Calculated properties

Calculations on hexagonal TiTaC2 (P-6m2, hexagonal) with PET-MAD-S 1.6 (machine-learned potential) yield a volume of 10.9 Å³ per atom.